Simulation summary

InTaO₄ (indium orthotantalate) in Cmcm, orthorhombic, -2.4% equibiaxial strain in (001) / optB88-vdW / directionally averaged hole effective mass (harmonic mean) 1.528 mₑ / energy difference ΔE with respect to the unstrained lattice 7.615 meV/atom / direction-averaged in-plane stress σip (positive for tension) -3.377 GPa
In₃GaS₄ in Cm, monoclinic, +2% equibiaxial strain in (100) / r2SCAN+D3(BJ) / directionally averaged hole effective mass (harmonic mean) 0.305 mₑ / energy difference ΔE with respect to the unstrained lattice 6.259 meV/atom / direction-averaged in-plane stress σip (positive for tension) 1.976 GPa